Simulation summary

With MACE-MPA-0 (machine-learned potential), we obtain for Cs2AuAlI6 (P4/mmm) a K<sub>0</sub> of 18 GPa.